Compound & Case & Theory & Remark & Result \\
\hline
elementary step (CH₃)₃CNH₂* + O* → (CH₃)₃CNH* + OH* on Mo(110) & - & optB88-vdW//rev-vdW-DF2 & not checked against measurements & reaction energy with each species adsorbed separately 0.28 eV \\
the reaction ScCp2* + Al(CH3)2Cl2* → Sc(CH3)Cp2* + Al(CH3)Cl2* on Al/Sc-terminated Al3Sc(111) & - & RPBE//rev-vdW-DF2 & this method puts whole depositions too far uphill & reaction energy with each species adsorbed separately 0.27 eV \\
Cl-terminated Si₀.₅Ge₀.₅(100)-(2×1) (one Cl per dimer atom) & reaction Cl* + SiHCl3 → H* + SiCl4, 1.22 nm² cell & ωB97M-V//r2SCAN+rVV10 with a CCSD(T) cluster correction & not checked against measurements; one random arrangement of the alloy & ΔEr for forming the adsorbed products from the non-interacting reactants -0.62 eV; energy of the separated products relative to the separated reactants -0.24 eV; desorption energy E_des of the gas-phase product 0.38 eV \\
reaction Rh(hfac)(CO)2* + H* → Rh(CO)2* + Hhfac* on Rh(111) & Hhfac: hexafluoroacetylacetone (enol), hfac: hexafluoroacetylacetonate & optB88-vdW//rev-vdW-DF2 & this method puts whole depositions too far uphill & reaction energy with each species adsorbed separately 0.29 eV \\
the reaction CH3Cl* → CH3* + Cl* on Al-terminated Al3Ti(110) & - & RPBE//rev-vdW-DF2 & not checked against measurements & reaction energy with each species adsorbed separately -1.35 eV \\
SiHF₃(a) → SiF₃(a) + H(a) on the Si-terminated (112) face of the tetragonal polymorph of MoSi₂ & - & r2SCAN+rVV10//rev-vdW-DF2 & not checked against measurements & reaction energy with each species adsorbed separately -1.14 eV \\
clean Si(001)-2×1 & reaction Si2Cl6(g) → SiCl3* + SiCl3* (dissociative adsorption; the two halves go to the two atoms of one dimer) at whichever two nearby dimer atoms give the lowest path (bare Si and bare Si), 2.36 nm² cell & r2SCAN+rVV10 & not checked against measurements & energy of the product relative to the separated reactants -2.91 eV \\
reaction Ni(Cp)* → Ni* + (Cp)* on Ni(111) & - & optB88-vdW//rev-vdW-DF2 & this method puts whole depositions too far uphill & reaction energy with each species adsorbed separately 0.22 eV \\
CH₃CHCH* → CH₃CCH* + H* on the N-terminated ε-TaN(101̄1) surface & - & r2SCAN+rVV10//rev-vdW-DF2 & not checked against measurements & reaction energy with each species adsorbed separately -0.82 eV \\
CH₃CO(ads) → CH₃C(ads) + O(ads) on the Pt(111) surface & - & r2SCAN+rVV10//rev-vdW-DF2 & not checked against measurements & reaction energy with each species adsorbed separately 0.15 eV \\
CoH(PF₂)(PF₃)₂(ads) → Co(PF₂)(PF₃)₂(ads) + H(ads) on CoAl(110) with mixed Al/Co termination & - & optB88-vdW//rev-vdW-DF2 & this method puts whole depositions too far uphill; the program warned about an electronic state & reaction energy with each species adsorbed separately -0.19 eV \\
OH-terminated a-MoO₃ (4.1 OH/nm²) as a model for molybdenum native oxide & reaction O-H* + Ru(EtCp)(NC4H4) → O-Ru(NC4H4)* + EtCpH (Ru(EtCp)(NC4H4) = (ethylcyclopentadienyl)(pyrrolyl)ruthenium), 1.46 nm² cell & r2SCAN+rVV10 & not checked against measurements; one patch of a glass that a learned potential made & ΔEr for forming the adsorbed products from the non-interacting reactants -0.28 eV; energy of the separated products relative to the separated reactants 0.68 eV; desorption energy E_des of the gas-phase product 0.96 eV \\
methylated amorphous SiO2 (a model of SiOCH), with 2.8 Si-CH3 and 1.4 OH per nm² & reaction O-H* + SnCl4 → O-SnCl3* + HCl, 1.45 nm² cell & ωB97M-V//r2SCAN+rVV10 & not checked against measurements; one patch of a glass that a learned potential made; the slab may have a lower form & ΔEr for forming the adsorbed products from the non-interacting reactants -0.07 eV; energy of the separated products relative to the separated reactants 0.24 eV; desorption energy E_des of the gas-phase product 0.31 eV \\
H loss from cyclo[CH₂CH₂CH₂CH₂CH₂CH₂]* to the surface, giving cyclo[CH₂CH₂CH₂CH₂CH₂CH]* + H*, on Ir(111) & - & r2SCAN+rVV10//rev-vdW-DF2 & not checked against measurements & reaction energy with each species adsorbed separately -0.24 eV \\
the reaction CH3CH(CH3)NC(CH3)NC(CH3)CH3* → CH3CH(CH3)NC(CH3)NC(CH2)CH3* + H* on Co/Si-terminated CoSi(100) & - & optB88-vdW//rev-vdW-DF2 & not checked against measurements & reaction energy with each species adsorbed separately -0.28 eV \\
the reaction MoO2* → MoO* + O* on Si-terminated Mo3Si(110) & - & r2SCAN+rVV10//rev-vdW-DF2 & this method puts whole depositions too far uphill & reaction energy with each species adsorbed separately 0.90 eV \\
reaction tmm* → CH2C(CH)CH2* + H* on Si-terminated tetragonal WSi2(112) & tmm: trimethylenemethane & rev-vdW-DF2 & not checked against measurements & reaction energy with each species adsorbed separately 0.12 eV \\
elementary step CH₂OH* → CH₂* + OH* on Si-terminated PtSi(011) (b < a < c setting) & - & r2SCAN+rVV10//rev-vdW-DF2 & not checked against measurements & reaction energy with each species adsorbed separately -1.25 eV \\
NH₂* + O* → NH* + OH* on IrAl(110) (Al/Ir termination) & - & rev-vdW-DF2 & not checked against measurements & reaction energy with each species adsorbed separately 0.19 eV \\
W(C₂H₅)F₂* fragmentation step giving WF₂* + C₂H₅* on an W(110) slab & - & RPBE//rev-vdW-DF2 & this method puts whole depositions too far uphill & reaction energy with each species adsorbed separately -0.12 eV \\
Ti(NH₂)F(ads) → TiF(ads) + NH₂(ads) on mixed-terminated (N/Ti) TiN(100) & - & optB88-vdW//rev-vdW-DF2 & this method puts whole depositions too far uphill & reaction energy with each species adsorbed separately 1.91 eV \\
reaction Ru(chd)(CO)3* → Ru(chd)(CO)2* + CO* on Ru(0001) & chd: 1,3-cyclohexadiene & r2SCAN+rVV10//rev-vdW-DF2 & this method puts whole depositions too far uphill & reaction energy with each species adsorbed separately -0.49 eV \\
elementary step Si₂H₆* + Cl* → SiH₃SiH₂* + HCl* on Cu(111) & - & r2SCAN+rVV10//rev-vdW-DF2 & not checked against measurements; an adsorbate has partly split & reaction energy with each species adsorbed separately 1.25 eV \\
B–O bond cleavage in adsorbed BO, leaving B* and O*, on RuAl(100) with Al termination & - & RPBE//rev-vdW-DF2 & not checked against measurements & reaction energy with each species adsorbed separately 1.35 eV \\
B/P co-doped amorphous silica (3 B and 2 P per 14 Si, Si₂₈B₆P₄O₇₅ supercell) & reaction P-O + HF → P-F + H-O of one molecule with one P-O bond, at one 1.57 Å bond picked as typical, with the attacked P bonded to 4 O, and the leaving O to 1 P and 1 Si at an angle of 134° to the bond & r2SCAN on r2SCAN+rVV10 geometries & the same calculation in r2SCAN+rVV10 missed its lab check on reaction energies; the glass is a bond-switching model & net reaction energy E_rxn (reference: molecule in vacuum and empty glass matrix, negative values favorable) -0.13 eV \\
amorphous HfO2 with 6.7 OH per nm² & reaction Ru(EtCp)2 → Ru(EtCp)* + EtCp* (Ru(EtCp)2 = bis(ethylcyclopentadienyl)ruthenium), 1.19 nm² cell & HSE06-D3(BJ)//r2SCAN+rVV10 & not checked against measurements; one patch of a glass that a learned potential made & ΔEr for forming the adsorbed products from the non-interacting reactants 1.43 eV \\
dissociation of adsorbed Ti(CH3)2 into Ti(CH2)(CH3)* and H* on Si-terminated C54 TiSi2(111) & - & RPBE//rev-vdW-DF2 & this method puts whole depositions too far uphill & reaction energy with each species adsorbed separately 0.24 eV \\
amorphous SiO_x (x = 1.75) in a supercell of composition Si₄₀O₇₀ & reaction Si-Si + H2O → Si-OH + H-Si of one molecule with one Si-Si bond, at one 2.35 Å bond picked for a low product and as typical, with the attacked Si bonded to 3 O and 1 Si, and the leaving Si to 3 O and 1 Si at angles of 102°, 103° and 132° to the bond & PBE0-D3(BJ) on r2SCAN+rVV10 geometries & the same calculation in r2SCAN+rVV10 missed its lab check on reaction energies; the glass is a bond-switching model & net reaction energy E_rxn (reference: molecule in vacuum and empty glass matrix, negative values favorable) -0.59 eV \\
reaction TaCp(CO)2* → TaCp(CO)* + CO* on Si-terminated TaSi2(10-12) & - & rev-vdW-DF2 & this method puts whole depositions too far uphill; the surface itself rearranges & reaction energy with each species adsorbed separately -0.53 eV \\
the reaction NO* → N* + O* on Si-terminated Mo5Si3(110) & - & rev-vdW-DF2 & not checked against measurements & reaction energy with each species adsorbed separately -2.70 eV \\
amorphous Si3N4 with 4.3 NH2 and 4.3 NH per nm² & reaction [CH3O3S]* + MoO2Cl2 → Cl* + [CH3O3S]MoO2Cl at a full inhibitor layer of methanesulfonic acid (bound by MeSO3H + NH2* → CH3SO3* + NH3; 3.4 per nm²), 1.16 nm² cell & rev-vdW-DF2//r2SCAN+rVV10 & not checked against measurements; its edge-sharing tetrahedra may be unusually reactive; one patch of a glass that a learned potential made; the slab has a lower form & ΔEr for forming the adsorbed products from the non-interacting reactants 0.03 eV; energy of the separated products relative to the separated reactants 0.76 eV \\
BBB_ads → B2_ads + B_ads step on the Ru/Si-terminated surface of CsCl-type RuSi(110) & - & rev-vdW-DF2 & not checked against measurements; the surface itself rearranges & reaction energy with each species adsorbed separately 0.53 eV \\